With r2SCAN+U+rVV10, we obtain for AmCuBr6 [C2/m] a nearest-neighbour bond length d(Cu–Br) of 2.46 Å and a nearest-neighbour bond length d(Am–Br) of 2.70 Å.
Calculations on CaGe7N10 [Pc] with DFT-r2SCAN yield a nearest-neighbour bond length d(Ge–N) of 1.78 Å and a nearest-neighbour bond length d(Ca–N) of 2.42 Å.
Calculations on Sr2YPt4Zn3 [P-4m2] with DFT-r2SCAN yield a nearest-neighbour bond length d(Pt–Zn) of 2.55 Å, a nearest-neighbour bond length d(Y–Pt) of 2.77 Å and a nearest-neighbour bond length d(Sr–Zn) of 3.25 Å.
With DFT-r2SCAN, we obtain for CuDy3SiSe7 [P63] a nearest-neighbour bond length d(Si–Se) of 2.25 Å, a nearest-neighbour bond length d(Cu–Se) of 2.34 Å and a nearest-neighbour bond length d(Dy–Se) of 2.86 Å.
With DFT-r2SCAN, we obtain for PtAgF5 [C2/c] a nearest-neighbour bond length d(Pt–F) of 1.95 Å and a nearest-neighbour bond length d(Ag–F) of 2.26 Å.
Calculations on Al2ZnTi3 [P4/mmm] with DFT-r2SCAN yield a nearest-neighbour bond length d(Ti–Zn) of 2.79 Å, a closest Al–Al contact distance of 2.81 Å and a closest Ti–Ti contact distance of 2.81 Å.
With DFT-r2SCAN, we obtain for Ni9VTi2 [P4/mmm] a closest Ni–Ni contact distance of 2.51 Å, a nearest-neighbour bond length d(Ti–Ni) of 2.51 Å and a nearest-neighbour bond length d(V–Ni) of 2.51 Å.
Calculations on TaCsSBr4 [C2] with r2SCAN+rVV10 yield a nearest-neighbour bond length d(Ta–S) of 2.16 Å, a nearest-neighbour bond length d(Ta–Br) of 2.51 Å and a nearest-neighbour bond length d(Cs–Br) of 3.70 Å.
With r2SCAN+rVV10, we obtain for MnSrGe [P4/nmm] a nearest-neighbour bond length d(Mn–Ge) of 2.66 Å and a nearest-neighbour bond length d(Sr–Ge) of 3.24 Å.
With DFT-r2SCAN, we obtain for Rh2LaAsP [P4/nmm] a nearest-neighbour bond length d(Rh–P) of 2.35 Å, a nearest-neighbour bond length d(Rh–As) of 2.52 Å and a nearest-neighbour bond length d(La–P) of 3.15 Å.
Calculations on CaLaMg4 [F-43m] with DFT-r2SCAN yield a closest Mg–Mg contact distance of 3.09 Å, a nearest-neighbour bond length d(La–Mg) of 3.64 Å and a nearest-neighbour bond length d(Ca–Mg) of 3.65 Å.
Calculations on CuPtBaSb2 [P4/nmm] with DFT-r2SCAN yield a nearest-neighbour bond length d(Pt–Sb) of 2.70 Å, a nearest-neighbour bond length d(Cu–Sb) of 2.73 Å and a nearest-neighbour bond length d(Ba–Cu) of 3.52 Å.
Calculations on ZnTi2ScC [P4/mmm] with DFT-r2SCAN yield a nearest-neighbour bond length d(Ti–C) of 2.09 Å, a nearest-neighbour bond length d(Sc–C) of 2.20 Å and a nearest-neighbour bond length d(Sc–Zn) of 2.96 Å.
With DFT-r2SCAN, we obtain for Sr3In2(PO4)4 [P21/c] a nearest-neighbour bond length d(P–O) of 1.52 Å, a nearest-neighbour bond length d(In–O) of 2.11 Å and a nearest-neighbour bond length d(Sr–O) of 2.46 Å.
Calculations on Sn3ZnSr2 [P63/mmc] with DFT-r2SCAN yield a nearest-neighbour bond length d(Zn–Sn) of 2.66 Å, a closest Sn–Sn contact distance of 2.92 Å and a nearest-neighbour bond length d(Sr–Sn) of 3.38 Å.
Calculations on Sc5Y5Si6 [Amm2] with DFT-r2SCAN yield a nearest-neighbour bond length d(Sc–Si) of 2.79 Å and a nearest-neighbour bond length d(Y–Si) of 2.85 Å.
Calculations on Mn5As3O12Cl [P63/m] with r2SCAN+U yield a nearest-neighbour bond length d(As–O) of 1.67 Å, a nearest-neighbour bond length d(Mn–O) of 2.12 Å and a nearest-neighbour bond length d(Mn–Cl) of 2.55 Å.
Calculations on ZnAuCa [Pnma] with DFT-r2SCAN yield a nearest-neighbour bond length d(Au–Zn) of 2.65 Å and a nearest-neighbour bond length d(Ca–Au) of 3.07 Å.
Calculations on AuRu2Ta [P4/mmm] with DFT-r2SCAN yield a nearest-neighbour bond length d(Ru–Au) of 2.75 Å and a nearest-neighbour bond length d(Ta–Ru) of 2.75 Å.
Calculations on AuCo2Th2 [Cmmm] with DFT-r2SCAN yield a nearest-neighbour bond length d(Co–Au) of 2.64 Å and a nearest-neighbour bond length d(Th–Co) of 2.73 Å.
With r2SCAN+U, we obtain for zincochromite (zinc chromite) a nearest-neighbour bond length d(Zn–O) of 1.96 Å and a nearest-neighbour bond length d(Cr–O) of 1.99 Å.
Calculations on MoW5V6 [Immm] with DFT-r2SCAN yield a nearest-neighbour bond length d(V–Mo) of 2.65 Å and a nearest-neighbour bond length d(V–W) of 2.65 Å.
Calculations on ZnNi5 [Cmmm] with DFT-r2SCAN yield a closest Ni–Ni contact distance of 2.44 Å and a nearest-neighbour bond length d(Ni–Zn) of 2.49 Å.
Calculations on LaCa2N [P4/nmm] with r2SCAN+rVV10 yield a nearest-neighbour bond length d(Ca–N) of 2.43 Å, a nearest-neighbour bond length d(La–N) of 2.45 Å and a closest Ca–Ca contact distance of 3.81 Å.
With r2SCAN+rVV10, we obtain for NpCsSe3 [Pm-3m] a nearest-neighbour bond length d(Np–Se) of 2.74 Å and a nearest-neighbour bond length d(Cs–Se) of 3.87 Å.
Calculations on Ag2BaSiTe2Se2 [C2] with r2SCAN+rVV10 yield a nearest-neighbour bond length d(Si–Se) of 2.28 Å, a nearest-neighbour bond length d(Si–Te) of 2.51 Å, a nearest-neighbour bond length d(Ag–Se) of 2.62 Å and a nearest-neighbour bond length d(Ba–Se) of 3.43 Å.
Calculations on Li3MnVP4O14 [P1] with r2SCAN+U yield a nearest-neighbour bond length d(P–O) of 1.50 Å, a nearest-neighbour bond length d(Li–O) of 1.91 Å, a nearest-neighbour bond length d(V–O) of 1.97 Å and a nearest-neighbour bond length d(Mn–O) of 2.06 Å.
With DFT-r2SCAN, we obtain for ZrTaB4 [P6/mmm] a closest B–B contact distance of 1.80 Å, a nearest-neighbour bond length d(Ta–B) of 2.44 Å and a nearest-neighbour bond length d(Zr–B) of 2.53 Å.
With r2SCAN+rVV10, we obtain for C20H34N4O4S2 [P-1] a nearest-neighbour bond length d(H–N) of 1.01 Å, a nearest-neighbour bond length d(H–O) of 1.07 Å, a nearest-neighbour bond length d(C–H) of 1.08 Å, a nearest-neighbour bond length d(C–O) of 1.23 Å, a nearest-neighbour bond length d(C–N) of 1.32 Å and a closest C–C contact distance of 1.36 Å.
With DFT-r2SCAN, we obtain for ZnHgMgF6 [P-31c] a nearest-neighbour bond length d(Mg–F) of 1.98 Å, a nearest-neighbour bond length d(Zn–F) of 2.03 Å and a nearest-neighbour bond length d(Hg–F) of 2.32 Å.
With r2SCAN+rVV10, we obtain for Ag2CsI2Cl [Cmcm] a nearest-neighbour bond length d(Ag–Cl) of 2.73 Å, a nearest-neighbour bond length d(Ag–I) of 2.78 Å and a nearest-neighbour bond length d(Cs–Cl) of 3.79 Å.
Calculations on C2H8Br3CuNO [P-1] with r2SCAN+rVV10 yield a nearest-neighbour bond length d(H–O) of 0.98 Å, a nearest-neighbour bond length d(N–H) of 1.03 Å, a nearest-neighbour bond length d(H–C) of 1.09 Å, a nearest-neighbour bond length d(H–Br) of 2.32 Å and a nearest-neighbour bond length d(Cu–Br) of 2.41 Å.